{"formula": "interfacial N dangling bond backed by two Si and one Ga, with H added, in Si3N4 on the polar faces of Al0.25Ga0.75N", "case": "1.1 Å into amorphous Si3N4 from interface 1 (metal-polar Al0.25Ga0.75N(0001)/Si3N4)", "xc": "HSE06 hybrid DFT", "remark": "one site in one model; shallow levels aren't counted; a lower structure may be missing; the carrier is trapped on other atoms nearby", "stable charge with the Fermi level at the VBM of Al0.25Ga0.75N [e]": 1, "stable charge with the Fermi level at the CBM of Al0.25Ga0.75N [e]": 0.00}
{"formula": "N_O near the Al2O3/Al0.25Ga0.75N(0001) interface", "case": "z = 0.7 Å into the a-Al2O3 from interface 1, Al0.25Ga0.75N Ga face (0001) against amorphous Al2O3, coordinated by 2 Al and 1 Ga", "xc": "TASK", "remark": "one site in one model; shallow levels aren't counted", "stable charge with the Fermi level at the VBM of Al0.25Ga0.75N [e]": 1, "stable charge with the Fermi level at the CBM of Al0.25Ga0.75N [e]": -1}
{"formula": "O vacancy near the interface of SiO2 on the polar faces of Al0.25Ga0.75N", "case": "3.6 Å deep in a-SiO2 beyond interface no. 1 (metal-polar Al0.25Ga0.75N(0001)), site bound to 2 Si", "xc": "r2SCAN meta-GGA", "remark": "one site in one model; shallow levels aren't counted", "stable charge with the Fermi level at the VBM of Al0.25Ga0.75N [e]": 2, "stable charge with the Fermi level at the CBM of Al0.25Ga0.75N [e]": 0.00}